First-principles data

With HSE06 + SOC, we obtain for mobile holes (h⁺) in Mg2Al2Se5 (P-3m1) a (PF/τ)_max (300 K) of 5.6 ×10¹⁰ W/(m K² s), a (PF/τ)_max (600 K) of 17 ×10¹⁰ W/(m K² s) and a (PF/τ)_max (900 K) of 30 ×10¹⁰ W/(m K² s).
Calculations on K4Ru2OCl10 (I4/mmm) (at 300 K) with r²SCAN+rVV10 yield a 3rd-order/2nd-order force ratio in percent for thermal displacements with classical statistics of 17, a percent 4-phonon contribution to τ⁻¹ of heat-carrying phonons of 18 and a Wigner coherence term as a percentage of total κ_L of 28.
With HSE06 + SOC, we obtain for holes in AgC5O3NH4S (C2) (remark: The holes are so heavy that they may hop rather than move in bands, which the calculation assumes) a Seebeck coefficient α for a doping density of 1e+18/cm³ at 900 K of 806 uV/K, a Seebeck coefficient α for a doping density of 1e+19/cm³ at 900 K of 607 uV/K, a Seebeck coefficient α for a doping density of 1e+20/cm³ at 900 K of 409 uV/K and a Seebeck coefficient α for a doping density of 1e+21/cm³ at 900 K of 210 uV/K.
Calculations on electrons in θ-Al2O3 (C2/m) with HSE06 + SOC yield a Seebeck coefficient α for a doping density of 1e+18/cm³ at 600 K of -462 uV/K, a Seebeck coefficient α for a doping density of 1e+19/cm³ at 600 K of -267 uV/K and a Seebeck coefficient α for a doping density of 1e+20/cm³ at 600 K of -102 uV/K.